When ordered Rb₀.₅Li₀.₅HBrCl (space group C2, #5) is calculated with HSE06, the m_e* is 0.44 m_0.